Computed values

## Au3 Gd1 Li2 (P4/mmm, #123)
PBEsol results
DOS within ~0.2 eV of E_F: 0.497 states/eV per atom
near-E_F spin polarization: -6.46 %
largest local magnetic moment (spin contribution): 6.827 Bohr magnetons

## CS2 (P42/mnm), at 1.5 GPa
r²SCAN+D3(BJ) results
lattice parameter along the a axis: 4.943 Å
c lattice constant: 5.630 Å
volumetric mass density: 1.838 g/cm^3
average nearest-neighbor distance ⟨d_NN⟩: 1.548 Å
minimum distance from C to any other atom: 1.548 Å
lab value: CS2 (phase not stated) at ambient pressure: density 1.5539 g/cm³ (157.5 K)

## Be1 Cd2 S1 Se2 (Cm, #8)
HSE06 results
E_form: -0.81 eV per atom

## Mg2 Se4 Sn1 Zn1 (C2/m, #12)
PET-OMat-S+D3(BJ) (machine-learned potential) results
K_0: 63 GPa

## LuFeSi (Pnma)
PET-OMat-S (machine-learned potential) results
VRH shear modulus G: 65.06 GPa
Hill Young's modulus E_H: 165.8 GPa
Poisson's ratio from the Hill-averaged bulk and shear moduli: 0.274
speed of sound (longitudinal, polycrystalline): 4.807 km s⁻¹
transverse wave speed c_T in a polycrystalline solid: 2.682 km s⁻¹
Debye temperature (elastic): 354.0 K

## S4 Si1 Zr1 (I41/amd, #141)
PBEsol0 results
computed minimum direct band gap: 3.373 eV

## Cr2 Pd1 Te4 (C2/m, #12)
PET-OMat-S (machine-learned potential) results
remark: not the ground state
VRH shear modulus G: 21.00 GPa
Hill Young's modulus E_H: 55.36 GPa
Poisson's ratio from the Hill-averaged bulk and shear moduli: 0.318
speed of sound (longitudinal, polycrystalline): 3.321 km s⁻¹
transverse wave speed c_T in a polycrystalline solid: 1.716 km s⁻¹
Debye temperature (elastic): 198.4 K

## C6H6In2F2S4 (P-1, #2), under 1 GPa
rVV10 results
remark: doubtful
hole effective mass m_h* harmonically averaged over directions: 4.247 mₑ

## Be1 C1 N2 (I-42d, #122), +1.5% biaxial strain parallel to (001), zero out-of-plane strain
r2SCAN results
effective mass of electrons: 0.89 mₑ

## Al3 As4 B3 Sb2 (P3m1, #156)
MACE-MPA-0 (machine-learned potential) results
min. optical phonon freq. at Γ (imag. as negative): 34.22 cm⁻¹

## 2H-LiTaS2
optB88-vdW results
min. optical phonon freq. at Γ (imag. as negative): 48.88 cm⁻¹

## C12H16CdN2S8 (C2/m, #12)
DSH results
computed minimum direct band gap: 3.630 eV